When lanthanum oxide [P-3m1] (A-type structure, in shear on (0001) along [-12-10], other stresses relaxed) is calculated with r2SCAN (remark: the indices depend on the axes' setting, which may be turned 180° about c from the usual one), the elastic strain energy per atom at a shear strain of 21% is 70.2 meV per atom.